Computed values

OH-terminated α-cristobalite SiO$_{2}$(101) with 4.9 single Si-OH groups per nm², band of the Si-O stretch of OH bonded to Si (mixed with the bend of OH bonded to Si; motion of the slab's own bonds; the lower in wavenumber of 2 such; 7 modes per cell), 1.6 nm² cell
functional: DFT-PBEsol
remark: such values missed their lab check in r2SCAN+rVV10
intensity-weighted average harmonic wavenumber: 876 1/cm

an extra Na atom in amorphous La2Si2O7, charge +1, Fermi level at mid-gap, mean over cells' lowest sites
functional: DD-PBE0 on r²SCAN geometries
remark: not checked against measurements; a learned potential made the glass
solution energy (atomic Na reference): -3.00 eV

single Mo adatom on Ta(110) with Pb in a quarter of its top layer
functional: r²SCAN+rVV10
remark: the adatom is metastable, as it's lower once it enters or rearranges the surface; the added element's arrangement is assumed
d(ad–Ta), shortest, most stable site: 2.51 Å
z$_{ad}$ − z$_{top}$(clean) at the lowest-energy site: 1.11 Å
Bader charge at the lowest-energy site: -0.39 e
absolute value of the Hirshfeld-projected spin moment on the adatom, most stable site: 0.00 μ_B

SiMe4 adsorbed on bare Ti(0001), coverage 0.84 per nm², intact
functional: rev-vdW-DF2
remark: the same calculation in r2SCAN+rVV10 missed its lab check; the program warned about an electronic state
adsorption energy (negative if bound): -0.62 eV

HfSb (Cmcm, orthorhombic), r2SCAN structure, axes a < b < c
functional: HSE06 + Boltzmann transport with a constant mean free path
remark: the same calculation in r2SCAN missed its lab check; the mean Hall coefficient's sign depends on the scattering that is assumed
ordinary Hall effect (OHE) coefficient in a weak a-axis magnetic field at 295 K (negative for electrons): 1.04 ×10⁻¹⁰ m³/C
ordinary low-field Hall coefficient R$_{H}$ for B ∥ b at 295 K (negative for electrons): 7.42 ×10⁻¹⁰ m³/C
ordinary Hall coefficient R$_{0}$ in the low-field limit (T = 295 K, H ∥ c, negative for electrons): 3.06 ×10⁻¹⁰ m³/C
directional mean of the ordinary Hall coefficient for ω$_{cτ}$ ≪ 1 at 295 K (R$_{H}$ < 0 for electrons): 3.84 ×10⁻¹⁰ m³/C

the reaction Al(C2H5)3* → Al(C2H5)2* + C2H5* on Al-terminated RuAl(100) precovered with 15.8 O per nm², 1.07 nm² cell
functional: harmonic transition-state theory on r²SCAN+rVV10//rev-vdW-DF2
remark: the same calculation in rev-vdW-DF2 missed its lab check on clean surfaces' barriers; the surface itself rearranges; an adsorbed state may be short-lived; it may split as it lands; may include a further rebuilding of the surface; may be too fast, as any rise to the separated fragments isn't counted
log10 of the forward rate constant in s⁻¹ at 200 °C: 10.7
log10 of the forward rate constant in s⁻¹ at 300 °C: 11.0
log10 of the forward rate constant in s⁻¹ at 400 °C: 11.2

gaseous InCl2(Me-amd), name: dichloro(N,N'-dimethylacetamidinato)indium
functional: binary-encounter-Bethe (BEB) theory on Hartree-Fock orbitals with an ωB97M-V threshold
remark: not checked against measurements
total ionisation cross section σ$_{ion}$ for 10 eV electrons: 0.238 Å²
total ionisation cross section σ$_{ion}$ for 12 eV electrons: 0.667 Å²
total ionisation cross section σ$_{ion}$ for 15 eV electrons: 2.91 Å²
total ionisation cross section σ$_{ion}$ for 20 eV electrons: 7.67 Å²
total ionisation cross section σ$_{ion}$ for 30 eV electrons: 14.8 Å²
total ionisation cross section σ$_{ion}$ for 50 eV electrons: 21.2 Å²

gaseous InMe(SiH3), name: methyl(silyl)indium
functional: ωB97M-V//ωB97X-D3(BJ)
In(5p) character of the hole left by vertical ionisation: 44 %
In(5s) character of the hole left by vertical ionisation: 21 %
Si(3p) character of the hole left by vertical ionisation: 10 %
C(2p) character of the hole left by vertical ionisation: 7 %
H(1s) character of the hole left by vertical ionisation: 6 %
proportion of the orbital losing an electron on vertical ionization that is not described by the free atoms' occupied shells: 8 %

reaction Ir(C2H4)2(acac)* + O* → Ir(C2H4)2* + CH3C(O)2CHC(CH3)O* on Ir(211), acac: acetylacetonate
functional: optB88-vdW//rev-vdW-DF2
remark: this method puts whole depositions too far uphill
reaction energy E$_{rxn}$, non-interacting separate adsorbates: -0.92 eV

HfO$_{2}$ (Pca2$_{1}$, orthorhombic), Ru$_\text{Hf}$
functional: r²SCAN with HSE06 band edges
lowest charge state that is stable: -4 e

wurtzite-structure AlN containing 8.33 at.% zinc and 8.33 at.% hafnium relative to total cations, (0001) film at -3% biaxial strain, one quasi-random Al40Zn4Hf4N48 cell
functional: DFT-PBEsol
remark: not checked against measurements
√(C$_{33}$^D/ρ): 9.32 km/s

one Rh adatom on freestanding monolayer h-BN with a ring vacancy of six atoms whose 6 edge atoms each bear one H
functional: rev-vdW-DF2 on r²SCAN+rVV10 geometries
remark: not checked against measurements; a trap on the path costs more to leave; leaving the opening costs more
through-sheet diffusion barrier from where the atom lands: 0.27 eV

an O vacancy with added S near the interface of amorphous HfO2 on amorphous InGa3Zn2O8, 0.7 Å into the amorphous InGa3Zn2O8 from interface 1
functional: TASK
remark: one site in one model; a metastable level in HSE06; the glass itself may hold the carrier; includes a wider rearrangement of the stack; the same calculation in HSE06 missed its lab check
ε(+2/+1) − E$_{VBM}$, a-InGa$_{3}$Zn$_{2}$O$_{8}$: 2.70 eV
ε(+1/0) − E$_{VBM}$, a-InGa$_{3}$Zn$_{2}$O$_{8}$: 0.69 eV

gas-phase dissociative electron attachment e⁻ + SiMe2(nBu) → SiMe(nBu)⁻ + CH3
functional: PBE0-D3(BJ)//ωB97X-D3(BJ)
remark: not checked against measurements
thermochemical threshold at 0 K: 2.25 eV

bare Mo(110), reacted ClF3 (split into Cl (on Mo) and 3 × F (on Mo)), coverage 0.89 per nm²
functional: r²SCAN on r²SCAN+rVV10 geometries
remark: other products may be lower
work function with the adsorbate present: 4.60 eV

the reaction Ta(NH2)F3* → Ta(HF)(NH)F2* on N-terminated ε-TaN(10-11)
functional: rev-vdW-DF2
remark: this method puts whole depositions too far uphill
reaction energy E$_{rxn}$, non-interacting separate adsorbates: 1.39 eV

In-Ga-O in the amorphous phase (In:Ga at. ratio 3:1), O atom (bonded to 1 In and 2 Ga; 3.73 Å from the defect) at interstitial H (charge -1; as a hydroxyl; nearest metals In at 2.6 Å, In at 2.6 Å, In at 2.7 Å, Ga at 2.8 Å and Ga at 2.9 Å)
functional: DFT-r2SCAN
remark: not checked against measurements; a learned potential made the glass; it may ionize in a larger cell; metals trap two of the electrons, and in HSE06 such forms are almost never as stable as charge +1; without the cell's charged background, about 0.2 eV higher per unit of positive charge; with the core hole its sign may differ
O 1s binding energy shift in the initial-state approximation, relative to the O mean in the pristine film: 0.33 eV
defect-induced initial-state shift in the O 1s binding energy of the same atom: 0.00 eV

zinc-blende GaP (F-43m), Ru on Ga's site, net spin 0 μB at charge +1 and 1 μB at charge 0
functional: DFT-r2SCAN
ΔQ (+1/0): 1.94 amu^½ Å
ΔR$_{max}$ between charge states +1 and 0: 0.13 Å

breakdown of SiI$_{3}$CH$_{2}$CHCH$_{2}$ already adsorbed on Co/Si-terminated CoSi(100) into CH$_{2}$CHCH$_{2}$* and SiI$_{3}$*
functional: harmonic transition-state theory on r²SCAN+rVV10//rev-vdW-DF2
remark: the same calculation in rev-vdW-DF2 missed its lab check on barriers; a lower path, on which other bonds change too, may exist; the slab's lower magnetic state isn't used
log10 of the forward rate constant in s⁻¹ at 200 °C: 0.3
log10 of the forward rate constant in s⁻¹ at 300 °C: 2.7
log10 of the forward rate constant in s⁻¹ at 400 °C: 4.3
log₁₀(k_−1/s⁻¹), reverse step, per site with θ = 1 for each reacting adsorbate, T = 300 °C: -8.8
log10 of the reaction probability per incident gas molecule at 300 °C: 0.0

dissociative electron attachment to gas-phase TaCl$_{5}$(PH$_{3}$) producing TaCl$_{5}$⁻ and PH$_{3}$
functional: B2GP-PLYP-D3(BJ)//ωB97X-D3(BJ)
remark: not checked against measurements
thermochemical threshold at 0 K: -1.69 eV

N in place of one Si atom in the top plane of the Si-terminated IrSi(011) surface, axes b < a < c
functional: BEEF-vdW on rescaled rev-vdW-DF2 geometries
remark: the same calculation in rev-vdW-DF2 missed its lab check on pure metals
substitution energy of N for Si (N referenced to gas-phase NH$_{3}$ minus 3/2 H$_{2}$, Si to solid Si): 3.60 eV
energy change on moving the impurity to this site from an equivalent site 4.5 Å below the surface: -1.59 eV

wurtzite AlN with 4.17% B on the cation sublattice, (0001) film at -2% biaxial strain, one quasi-random Al46B2N48 cell, uniform polarization reversal through the layered hexagonal structure
functional: r²SCAN+rVV10
remark: this method missed its lab check; real films switch at far lower fields
intrinsic coercive field for forward switching, from the steepest slope of the energy path: 47.0 MV/cm
theoretical intrinsic coercivity from the steepest slope of the polarization-reversal path, backward: 47.0 MV/cm

Ruddlesden–Popper (RP) compound Ca$_{2}$ZrO$_{4}$, stress-free
functional: HSE06 on r²SCAN+rVV10 geometries
remark: not checked against measurements
energy relative to 1 perovskite CaZrO3 + 1 rock-salt CaO: 193.5 meV per formula unit

non-crystalline In–Ga–Zn oxide with [In]:[Ga]:[Zn] = 2:1:1, O atom (neighbours Ga at 1.84 Å (which has 4 O), Zn at 2.19 Å (4 O), In at 2.26 Å (5 O), In at 2.35 Å (5 O); 2.91 Å from the defect) at an O vacancy (charge 0; the missing O was bonded to 2 In, 1 Ga and 1 Zn; nearest metals Ga at 1.7 Å, In at 2.0 Å, In at 2.2 Å, Zn at 2.2 Å and Zn at 3.1 Å)
functional: LAK with a full core hole on r²SCAN geometries
remark: such values missed their lab check; a learned potential made the glass; it may ionize in a larger cell
O K-edge onset energy relative to that of the same atom in the defect-free cell: -0.19 eV
O K-edge XAS spectral centroid relative to that of the same atom in the absence of the defect: 0.15 eV

step NH$_{3}$* + O* → NH$_{2}$* + OH* on Ru(0001) with a preadsorbed O coverage of 5.9 nm⁻², 1.02 nm² cell
functional: r²SCAN+rVV10//rev-vdW-DF2
remark: the same calculation in rev-vdW-DF2 missed its lab check on clean surfaces' barriers
activation energy relative to the separately adsorbed reactants: 1.27 eV
E$_{TS}$ − E(separately adsorbed products): 0.28 eV
E$_{TS}$(covered) − E$_{TS}$(clean), both relative to the gas phase: 0.40 eV

Rh(111) with 1.0 F per nm² on its terrace, etch step *RhF + *F → RhF2(g) (the Rh is an adatom, and takes F from the terrace), 0.99 nm² cell
functional: transition-state theory on RPBE//r²SCAN+rVV10
remark: not checked against measurements; a higher saddle may lie on the way; its electronic state is in doubt; r2SCAN+rVV10's magnetism here may be an artefact; the products lie above the transition state
log10 of the rate coefficient for barrier crossing in s⁻¹ at 25 °C: 10.9
log10 of the rate coefficient for barrier crossing in s⁻¹ at 250 °C: 11.6
log10 of the rate coefficient for barrier crossing in s⁻¹ at 600 °C: 12.0

diffusion of the pair of substitutional Cr and a vacancy on Al sites along the (01-12) twin boundary in corundum Al2O3, charge -3
functional: DFT-r2SCAN
remark: not checked against measurements; no finite-size charge correction
migration activation energy E$_{a}$,m parallel to [2$\bar{1}$$\bar{1}$0]: 1.70 eV
migration activation energy E$_{a}$,m parallel to [01$\bar{1}$$\bar{1}$]: 2.34 eV
lowest-direction migration energy relative to bulk: -1.30 eV

Al(dmap)(CH3)2 adsorbed on Al-terminated θ-CuAl2(001), dmap: 1-dimethylamino-2-propoxide
functional: optB88-vdW//rev-vdW-DF2
remark: the same calculation in rev-vdW-DF2 missed its lab check
adsorption energy E$_{ads}$ (negative = bound): -1.77 eV
E$_{f}$ [Al(s)/CH$_{4}$(g)/H$_{2}$O(g)/NH$_{3}$(g)/H$_{2}$(g) references]: 2.13 eV

zinc-blende BP (F-43m), Zr on B's site
functional: DFT-r2SCAN
Bader charge of the Zr atom in charge state +1: 1.59 e
Bader charge of the Zr atom in charge state 0: 1.55 e

Sc(cyclo[C(CH2)CHCHCHCH])(MeCp)2 adsorbed on Al/Sc-terminated Al3Sc(111)
functional: rev-vdW-DF2
remark: this method missed its lab check; a bond is so stretched that an adsorbate may be little more than its pieces
formation energy with Sc(s), CH$_{4}$(g) and H$_{2}$(g) as reference states: 14.65 eV

(110) surface of tungsten carrying 8.0 F per nm² on the terrace, etch step *WOF + *F → WOF2(g) (the W is an adatom, and takes F from the terrace), 1.13 nm² cell
functional: r²SCAN+rVV10
remark: other bonds change too; the saddle may be that of another motion
ΔZPE of the barrier: -0.01 eV

pair of neutral S and Os atoms in vacuum, lowest electronic state found, relative to the separate atoms
functional: scalar-relativistic r²SCAN
remark: not checked against measurements
interaction energy at a separation of 0.3 Å: 7130.1 eV
interaction energy at a separation of 0.35 Å: 4776.0 eV
interaction energy at a separation of 0.4 Å: 3309.0 eV
interaction energy at a separation of 0.45 Å: 2336.3 eV
interaction energy at a separation of 0.5 Å: 1679.7 eV
interaction energy at a separation of 0.6 Å: 925.4 eV